DFT results

Formula  Space group  Case  Functional  Remark  Result
an extra Ir atom in amorphous Hf2Si2O5N2  -  charge +2, mean over cells' lowest sites  r²SCAN  a learned potential made the glass  Bader charge on the Ir atom 0.70 e; spin moment of the whole cell (N↑ − N↓) 1 μ_B
extra Ir atom in low-density amorphous SiO₂  -  charge 0 e, most stable site in each amorphous cell, cell-averaged  r²SCAN  the glass is a bond-switching model  Bader charge on the Ir atom -0.15 e; spin moment of the whole cell (N↑ − N↓) 1 μ_B
TiB₂ (titanium diboride)  No. 191  iridium diffusion via vacancies, replacing titanium, with a titanium-site vacancy as its partner  r²SCAN  -  QTAIM (Bader) net atomic charge of Ir at the saddle point -0.32 e; Ir magnetic moment at the saddle point 0 μ_B; relaxation volume at the saddle point 5.1 Å^3; minimum Ir-B distance at the transition state 2.25 Å; minimum Ir-Ti distance at the transition state 2.63 Å
single interstitial Ir atom in a-GeO₂  -  charge q = 0, average of all cells  r²SCAN  a learned potential made the glass  Bader charge of Ir in the initial state of the migration 0.54 e; total magnetisation at the starting point of the migration path 1 μ_B; nearest-neighbour distance of Ir in the initial state of migration 1.92 Å; strain energy of the glass in the initial state of migration 7.45 eV
HfC (hafnium(IV) carbide)  No. 225  iridium diffusion via vacancies, replacing hafnium, with a hafnium-site vacancy as its partner  r²SCAN  -  Bader charge of Ir in the lowest-energy configuration -0.08 e; magnetic moment of the iridium atom in the minimum-energy configuration 0 μ_B; ground-state relaxation volume -4.0 Å^3; minimum Ir-C distance in the ground state 2.27 Å
NiSi (nickel monosilicide)  No. 62  added Ir atom, Ni-site kick-out, with the displaced Ni kept in the cell  r²SCAN  -  Bader charge on Ir -2.06 e; atomic magnetic moment of iridium 0 μ_B; relaxation volume ΔV_rel 19.3 Å^3; minimum Ir-Si distance 2.33 Å; minimum Ir-Ni distance 2.64 Å
bare Ir(111)  -  surface Ir atom (bonded to 9 Ir, and to N of the adsorbate; 0.1 Å above the adsorbate-free surface's top heavy atom) beside reacted SiH2(NMe2)2 (split into C4H12N2Si (on Ir) and 2 × H (on Ir)), coverage 0.98 per nm²  r²SCAN on r²SCAN+rVV10 geometries  other products may be lower  ground-state partial charge on Ir from Bader analysis 0.10 e; Q_Bader of Ir (final state, incl. core-hole charge) -0.06 e
an extra Ir atom in densified amorphous SiO2  -  charge +1, mean over cells' lowest sites  r²SCAN  the glass is a bond-switching model  Bader charge on the Ir atom 0.39 e; spin moment of the whole cell (N↑ − N↓) 2 μ_B
Ti2AlN  P63/mmc  Ir on N's site  r²SCAN  -  Bader charge on Ir -3.00 e; atomic magnetic moment of iridium 0 μ_B; relaxation volume ΔV_rel 24.9 Å^3; minimum Ir-Ti distance 2.24 Å; minimum Ir-Al distance 2.69 Å
Mo₃Si (trimolybdenum silicide)  No. 223  substitutional iridium on the molybdenum site (Ir_Mo)  r²SCAN  -  Bader charge on Ir -1.15 e; atomic magnetic moment of iridium 0 μ_B; relaxation volume ΔV_rel -0.5 Å^3; minimum Ir-Mo distance 2.49 Å; minimum Ir-Si distance 2.72 Å
single interstitial Ir atom in a-ZrO₂  -  charge q = 0, average of all cells  r²SCAN  a learned potential made the glass  Q_Bader(Ir) at the saddle point of the migration path 0.09 e; total spin magnetic moment at the top of the migration barrier 1 μ_B; dNN(Ir) at the migration transition state 1.98 Å; strain energy of the glass at the transition state of migration 2.23 eV
extra Ir atom in organosilicate glass (SiCOH) with CH₂ as a quarter of its bridges  -  charge q = +1, average of all cells  r²SCAN  the glass is a bond-switching model; a saddle is unconfirmed  Q_Bader(Ir) at the saddle point of the migration path 0.39 e; total spin magnetic moment at the top of the migration barrier 0.0 μ_B; dNN(Ir) at the migration transition state 1.92 Å; strain energy of the glass at the transition state of migration 1.89 eV